Simulation summary

Task: estimate the r²SCAN+rVV10 result for a free-standing (112) film of 8 cation layers cut from tetragonal (P42/nmc) HfO2 (indexed on a 3.6 × 3.6 × 5.2 Å cell, with 2 × (O replaced by 2 F) on each face per 36 Å² cell) (remark: not checked against measurements; it may have no barrier to the lower form; only metastable).
Answer: effective coordination number (ECoN) of cation layer 1 from the higher-vacuum-level surface 5.3, effective coordination number (ECoN) of cation layer 2 from the higher-vacuum-level surface 6.6, effective coordination number (ECoN) of cation layer 3 from the higher-vacuum-level surface 6.1, effective coordination number (ECoN) of cation layer 4 from the higher-vacuum-level surface 6.3, effective coordination number (ECoN) of cation layer 5 from the higher-vacuum-level surface 6.3 and effective coordination number (ECoN) of cation layer 6 from the higher-vacuum-level surface 6.1